Simulation summary

[PET-OMat-S (machine-learned potential)] hexagonal LaCu2Al3 (No. 191): compression modulus = 88 GPa
[DFT (PBEsol)] trigonal LiYTe2 (No. 164): compression modulus = 35 GPa
[PET-OMAD-S (machine-learned potential)] orthorhombic La2Au3Si (No. 25) (remark: doubtful: it relaxed to a cell whose proportions differ from the given one's by over 8%): compression modulus = 82 GPa
[DFT (PBEsol)] rhombohedral Al5N2As2Sb (No. 160): compression modulus = 79 GPa
[Stillinger-Weber (force field)] orthorhombic HgZn3Se3Te (No. 25): compression modulus = 66 GPa
[GFN1-xTB (tight binding)] trigonal InGa5P6 (No. 157): compression modulus = 71 GPa
[DFT (PBEsol)] tetragonal Cd2PtAg (No. 123): compression modulus = 122 GPa
[HISS] Co2Al2Si (P-3m1): compression modulus = 192 GPa
[DFT (PBEsol)] monoclinic CoCuAl5 (No. 8): compression modulus = 105 GPa
[N12] tetragonal Na2BaSrP2 (No. 115): compression modulus = 32 GPa
[HISS] monoclinic CaAg2SiSe2S2 (No. 5): compression modulus = 38 GPa
[r2SCAN meta-GGA] tetragonal TiVRu2Si4 (No. 123): compression modulus = 206 GPa
[PET-OMat-S (machine-learned potential)] orthorhombic PdPt5Ge3 (No. 38): compression modulus = 171 GPa
[DFT (PBEsol)] rhombohedral MgBeZn2S4 (No. 160): compression modulus = 75 GPa
[PET-MAD-S 1.6+D3(BJ) (machine-learned potential)] trigonal CdHg2Zn3Se6 (No. 156): compression modulus = 55 GPa
[DFT (PBEsol)] tetragonal ScRu2GeP (No. 107): compression modulus = 180 GPa